- α-Al2O3 [R-3c], Au on Al's site, net spin 2 μB at charge 0 and 1 μB at charge -1: DFT-r2SCAN (remark: such values missed their lab check) emission width at 0 K (electron capture at charge 0) 0.62 eV, emission width at 0 K (hole capture at charge -1) 0.60 eV
- 4H-CSi [P63mc, hexagonal], nitrogen–nitrogen complex (N(i)–N(C)), at the k site of the C sublattice, magnetization 1 μB (charge state +1) and 0 μB (charge state 0), metastable geometry in charge state 0: HISS (remark: it has rearranged away from the named sites; such values missed their lab check) emission width at 0 K (electron capture at charge +1) 0.34 eV
- monoclinic HfO2, lanthanum–carbon complex (La(Hf)–C(O)), O site, CN = 3 (Hf), d_avg = 2.08 Å, M = 2 μB (q = +1), 1 μB (q = 0), metastable at q = 0: DFT-HSE06 (remark: it has rearranged away from the named sites; one charge is never the lowest (negative U); such values missed their lab check) emission width at 0 K (electron capture at charge +1) 0.46 eV
- GaN, manganese–germanium complex (Mn(Ga)–Ge(Ga)), total spin moment of 4 μB in the +1 charge state and 5 μB in the 0 charge state: HISS (remark: such values missed their lab check) emission width at 0 K (electron capture at charge +1) 0.55 eV, emission width at 0 K (hole capture at charge 0) 0.45 eV
- 2H-MoS2, hydrogen at an interstitial site (H(i)), total spin moment of 1 μB in the 0 charge state and 0 μB in the -1 charge state: DFT-r2SCAN (remark: such values missed their lab check) emission width at 0 K (hole capture at charge -1) 0.10 eV
- wurtzite AlN [P63mc], interstitial O, net spin 1 μB at charge -1 and 0 μB at charge -2, in a metastable form at charge -1: DFT-r2SCAN (remark: one charge is never the lowest (negative U); such values missed their lab check) emission width at 0 K (electron capture at charge -1) 0.70 eV, emission width at 0 K (hole capture at charge -2) 0.43 eV
- monoclinic ZrO2 [P21/c], Ir on Zr's site, net spin 1 μB at charge -4 and 0 μB at charge -5: HISS (remark: it has rearranged away from the named sites; one charge is never the lowest (negative U); the host also self-traps holes; such values missed their lab check) emission width at 0 K (hole capture at charge -5) 0.49 eV
- MgO [Fm-3m], Os on Mg's site, net spin 1 μB at charge +1 and 0 μB at charge 0: HISS (remark: such values missed their lab check) emission width at 0 K (electron capture at charge +1) 0.76 eV
- alpha-quartz SiO2 [P3221], vacancy of O next to a vacancy of O, net spin 0 μB at charge 0 and 1 μB at charge -1, in a metastable form at charge 0: HISS (remark: such values missed their lab check) emission width at 0 K (hole capture at charge -1) 0.60 eV
- Si, sodium–carbon complex (Na(i)–C(Si)), total spin moment of 1 μB in the 0 charge state and 0 μB in the -1 charge state: HISS (remark: one charge is never the lowest (negative U); the pair isn't bound at some charges; such values missed their lab check) emission width at 0 K (electron capture at charge 0) 0.11 eV, emission width at 0 K (hole capture at charge -1) 0.12 eV